Calculations on a single Na adatom on clean RuAl(110) with rev-vdW-DF2 yield a distance to the nearest Ru atom (at the easiest hop's saddle) of 2.75 Å, a height above the clean surface's outermost atom (at the easiest hop's saddle) of 2.66 Å, a Bader charge (at the easiest hop's saddle) of 0.76 e and a magnitude of its Hirshfeld spin moment (at the easiest hop's saddle) of 0.00 μB.